With r2SCAN, we obtain for ordered ScHf₀.₅Ti₀.₅As₂ (P2/m) an electric field gradient Vzz at Hf of -2.94 ×10²¹ V/m², a ηQ(Hf) of 0.09, a magnitude of e²qQ/h at the Hf site of 240 MHz, a frequency of the uppermost Hf NQR line of 51.3 MHz, an electric field gradient Vzz at Ti of 1.47 ×10²¹ V/m² and a ηQ(Ti) of 0.65. With r2SCAN, we obtain for RuFeBaP₂ (I4̄m2) an electric field gradient Vzz at Ba of -11.0 ×10²¹ V/m², a ηQ(Ba) of 0.03, a magnitude of e²qQ/h at the Ba site of 62.8 MHz, a frequency of the uppermost Ba NQR line of 31.4 MHz, an electric field gradient Vzz at Fe of 1.56 ×10²¹ V/m² and a ηQ(Fe) of 0.12. With r2SCAN, we obtain for ZrNa₂S₃ (C2/m) an electric field gradient Vzz at Zr of -0.57 ×10²¹ V/m², a ηQ(Zr) of 0.46, a magnitude of e²qQ/h at the Zr site of 2.44 MHz and a frequency of the uppermost Zr NQR line of 0.704 MHz. Calculations on PdSrBN (P4/nmm) with r2SCAN yield an electric field gradient Vzz at Sr of -0.51 ×10²¹ V/m², a ηQ(Sr) of 0.00, a magnitude of e²qQ/h at the Sr site of 3.78 MHz, a frequency of the uppermost Sr NQR line of 0.630 MHz, an electric field gradient Vzz at B of -2.79 ×10²¹ V/m² and a ηQ(B) of 0.00. With r2SCAN+rVV10, we obtain for CeTlNaCl₆ (P3̄1c) an electric field gradient Vzz at Ce of 0.44 ×10²¹ V/m², a ηQ(Ce) of 0.00, an electric field gradient Vzz at Cl of 4.02 ×10²¹ V/m², a ηQ(Cl) of 0.58, a magnitude of e²qQ/h at the Cl site of 7.94 MHz and a frequency of the uppermost Cl NQR line of 4.19 MHz. Calculations on Ga₅ZnY₂ (I4mm) with r2SCAN yield an electric field gradient Vzz at Y of 0.83 ×10²¹ V/m², a ηQ(Y) of 0.18, an electric field gradient Vzz at Zn of 5.08 ×10²¹ V/m², a ηQ(Zn) of 0.00, a magnitude of e²qQ/h at the Zn site of 15.0 MHz and a frequency of the uppermost Zn NQR line of 4.49 MHz. With r2SCAN+rVV10, we obtain for RbCaBiBr6 (P312) an electric field gradient Vzz at Br of 19.4 ×10²¹ V/m², a ηQ(Br) of 0.44, a magnitude of e²qQ/h at the Br site of 145 MHz and a frequency of the uppermost Br NQR line of 74.6 MHz. With r2SCAN+U, we obtain for NiCuTl₂Cl₆ (I4/mmm) an electric field gradient Vzz at Tl of 2.18 ×10²¹ V/m², a ηQ(Tl) of 0.00, an electric field gradient Vzz at Cu of -13.1 ×10²¹ V/m², a ηQ(Cu) of 0.00, a magnitude of e²qQ/h at the Cu site of 69.5 MHz and a frequency of the uppermost Cu NQR line of 34.8 MHz. With r2SCAN, we obtain for Zr6PdP2 (P-62m) an electric field gradient Vzz at P of 0.27 ×10²¹ V/m² and a ηQ(P) of 0.00. Calculations on Cu2Si2AsP3 (C2) with r2SCAN yield an electric field gradient Vzz at Cu of 2.19 ×10²¹ V/m², a ηQ(Cu) of 0.59, a magnitude of e²qQ/h at the Cu site of 11.7 MHz, a frequency of the uppermost Cu NQR line of 6.16 MHz, an electric field gradient Vzz at Si of 0.55 ×10²¹ V/m² and a ηQ(Si) of 0.55. Calculations on Zn₂AgZr (Cmcm) with r2SCAN yield an electric field gradient Vzz at Zn of 1.63 ×10²¹ V/m², a ηQ(Zn) of 0.07, a magnitude of e²qQ/h at the Zn site of 4.82 MHz and a frequency of the uppermost Zn NQR line of 1.44 MHz. With r2SCAN, we obtain for SnGaInY (Pmmm) an electric field gradient Vzz at Ga of 7.57 ×10²¹ V/m², a ηQ(Ga) of 0.43, a magnitude of e²qQ/h at the Ga site of 31.3 MHz, a frequency of the uppermost Ga NQR line of 16.1 MHz, an electric field gradient Vzz at Sn of 14.9 ×10²¹ V/m² and a ηQ(Sn) of 0.02. Calculations on Rb3CoRh2S6 (C2/m) with r2SCAN yield an electric field gradient Vzz at Co of 0.195 ×10²¹ V/m², a ηQ(Co) of 0.33, a magnitude of e²qQ/h at the Co site of 1.98 MHz, a frequency of the uppermost Co NQR line of 0.419 MHz, an electric field gradient Vzz at Rh of 1.53 ×10²¹ V/m² and a ηQ(Rh) of 0.04. Calculations on Pt₃CoSc₄ (I4/mmm) with r2SCAN yield an electric field gradient Vzz at Sc of -0.85 ×10²¹ V/m², a ηQ(Sc) of 0.26, a magnitude of e²qQ/h at the Sc site of 4.54 MHz, a frequency of the uppermost Sc NQR line of 0.966 MHz, an electric field gradient Vzz at Co of -0.62 ×10²¹ V/m² and a ηQ(Co) of 0.00. With r2SCAN+rVV10, we obtain for Bi₃Ag₂Sr₃ (Cmcm) an electric field gradient Vzz at Ag of 5.10 ×10²¹ V/m² and a ηQ(Ag) of 0.23. With r2SCAN, we obtain for MgPd2In (P4/mmm) an electric field gradient Vzz at Mg of -0.27 ×10²¹ V/m², a ηQ(Mg) of 0.00, a magnitude of e²qQ/h at the Mg site of 1.31 MHz, a frequency of the uppermost Mg NQR line of 0.392 MHz, an electric field gradient Vzz at Pd of -1.68 ×10²¹ V/m² and a ηQ(Pd) of 0.23.